{"compound": "*CH3NCH2 → *CH3NCH + *H over Mo(111)", "method": "rev-vdW-DF2", "C-H distance in the transition state (breaking bond) [Å]": 1.62, "magnitude of the transition state's imaginary frequency (rigid slab) [cm-1]": 991, "net Bader charge on the adsorbate in the transition state [e]": -0.92, "zero-point correction to the forward barrier [eV]": -0.15}
{"compound": "H loss from CH3CH* to give CH2CH* and H* on Si-terminated C49-TiSi2(021) (a axis shortest, b axis longest)", "method": "rev-vdW-DF2", "C-H distance in the transition state (breaking bond) [Å]": 1.61, "magnitude of the transition state's imaginary frequency (rigid slab) [cm-1]": 514, "net Bader charge on the adsorbate in the transition state [e]": -1.27, "zero-point correction to the forward barrier [eV]": -0.13}
{"compound": "reaction W(C6H6)* → W(cyclo[CCHCHCHCHCH])* + H* on Si-terminated tetragonal WSi2(112)", "method": "rev-vdW-DF2", "C-H distance in the transition state (breaking bond) [Å]": 1.82, "magnitude of the transition state's imaginary frequency (rigid slab) [cm-1]": 771, "net Bader charge on the adsorbate in the transition state [e]": -0.27, "zero-point correction to the forward barrier [eV]": -0.20}
{"compound": "surface reaction CH2CO(ads) + O(ads) → CHCO(ads) + OH(ads) on Rh(111)", "method": "rev-vdW-DF2", "remark": "a lower path, on which other bonds change too, may exist", "C-H distance in the transition state (breaking bond) [Å]": 1.44, "H-O distance in the transition state (forming bond) [Å]": 1.32, "magnitude of the transition state's imaginary frequency (rigid slab) [cm-1]": 1590, "net Bader charge on the adsorbate in the transition state [e]": -0.92, "zero-point correction to the forward barrier [eV]": -0.17}
{"compound": "reaction chd* → cyclo[CH2CHCHCHCHCH]* + H* on Si-terminated tetragonal MoSi2(112)", "system": "chd: 1,3-cyclohexadiene", "method": "rev-vdW-DF2", "C-H distance in the transition state (breaking bond) [Å]": 1.50, "magnitude of the transition state's imaginary frequency (rigid slab) [cm-1]": 1007, "net Bader charge on the adsorbate in the transition state [e]": -0.76, "zero-point correction to the forward barrier [eV]": -0.20}
{"compound": "*CHCHCHCHCH → *CHCHCHCCH + *H over Cu(111)", "method": "rev-vdW-DF2", "remark": "the barrier may be too low, as DFT didn't follow the whole path", "C-H distance in the transition state (breaking bond) [Å]": 1.72, "magnitude of the transition state's imaginary frequency (rigid slab) [cm-1]": 613, "net Bader charge on the adsorbate in the transition state [e]": -0.95, "zero-point correction to the forward barrier [eV]": -0.18}
{"compound": "the reaction C2H4* → CH2CH* + H* on Si-terminated Mo5Si3(110)", "method": "rev-vdW-DF2", "C-H distance in the transition state (breaking bond) [Å]": 1.65, "magnitude of the transition state's imaginary frequency (rigid slab) [cm-1]": 993, "net Bader charge on the adsorbate in the transition state [e]": -1.53, "zero-point correction to the forward barrier [eV]": -0.15}
{"compound": "*C2H5 → *C2H4 + *H over Ru(10-15)", "method": "rev-vdW-DF2", "C-H distance in the transition state (breaking bond) [Å]": 1.47, "magnitude of the transition state's imaginary frequency (rigid slab) [cm-1]": 783, "net Bader charge on the adsorbate in the transition state [e]": -0.24, "zero-point correction to the forward barrier [eV]": -0.10}
{"compound": "cleavage of hydrogen from surface-bound C2H2, with CHC and H both staying adsorbed, on TaSi2(10-12) terminated by silicon", "method": "rev-vdW-DF2", "C-H distance in the transition state (breaking bond) [Å]": 1.50, "magnitude of the transition state's imaginary frequency (rigid slab) [cm-1]": 931, "net Bader charge on the adsorbate in the transition state [e]": -2.15, "zero-point correction to the forward barrier [eV]": -0.16}
{"compound": "reaction Ru(EtCp)2* → Ru(cyclo[C(CHCH3)CHCHCHCH])(EtCp)* + H* on Al-terminated RuAl(100)", "method": "rev-vdW-DF2", "C-H distance in the transition state (breaking bond) [Å]": 1.54, "magnitude of the transition state's imaginary frequency (rigid slab) [cm-1]": 1290, "net Bader charge on the adsorbate in the transition state [e]": -0.70, "zero-point correction to the forward barrier [eV]": -0.18}
{"compound": "the reaction Me-amd* → CH3NC(CH2)NCH3* + H* on Si-terminated MnP-type RhSi(011) (axes b < a < c)", "system": "Me-amd: N,N'-dimethylacetamidinate", "method": "rev-vdW-DF2", "C-H distance in the transition state (breaking bond) [Å]": 1.58, "magnitude of the transition state's imaginary frequency (rigid slab) [cm-1]": 565, "net Bader charge on the adsorbate in the transition state [e]": -1.18, "zero-point correction to the forward barrier [eV]": -0.21}
{"compound": "the reaction C2H2* → CHC* + H* on Ir(111)", "method": "rev-vdW-DF2", "C-H distance in the transition state (breaking bond) [Å]": 1.48, "magnitude of the transition state's imaginary frequency (rigid slab) [cm-1]": 934, "net Bader charge on the adsorbate in the transition state [e]": -0.36, "zero-point correction to the forward barrier [eV]": -0.17}
{"compound": "surface reaction C2H5(ads) + O(ads) → C2H4(ads) + OH(ads) on Ni(111)", "method": "rev-vdW-DF2", "C-H distance in the transition state (breaking bond) [Å]": 1.50, "H-O distance in the transition state (forming bond) [Å]": 1.31, "magnitude of the transition state's imaginary frequency (rigid slab) [cm-1]": 1559, "net Bader charge on the adsorbate in the transition state [e]": -0.93, "zero-point correction to the forward barrier [eV]": -0.18}
{"compound": "reaction Hf(N(CH3)2)2* → Hf(CH3NCH2)(N(CH3)2)* + H* on Si-terminated HfSi(210) (axes b < c < a)", "method": "rev-vdW-DF2", "remark": "the barrier may be too low, as DFT didn't follow the whole path", "C-H distance in the transition state (breaking bond) [Å]": 1.56, "magnitude of the transition state's imaginary frequency (rigid slab) [cm-1]": 1087, "net Bader charge on the adsorbate in the transition state [e]": -0.18, "zero-point correction to the forward barrier [eV]": -0.15}
{"compound": "elementary step CH2CHCH2* → CH2CHCH* + H* at the Co/Si-terminated (100) surface of CoSi", "method": "rev-vdW-DF2", "remark": "the barrier may be too low, as DFT didn't follow the whole path", "C-H distance in the transition state (breaking bond) [Å]": 1.84, "magnitude of the transition state's imaginary frequency (rigid slab) [cm-1]": 443, "net Bader charge on the adsorbate in the transition state [e]": -0.78, "zero-point correction to the forward barrier [eV]": -0.20}
{"compound": "the reaction CH3N* → CH2N* + H* on Si-terminated Mo3Si(110)", "method": "rev-vdW-DF2", "C-H distance in the transition state (breaking bond) [Å]": 1.64, "magnitude of the transition state's imaginary frequency (rigid slab) [cm-1]": 851, "net Bader charge on the adsorbate in the transition state [e]": -1.29, "zero-point correction to the forward barrier [eV]": -0.14}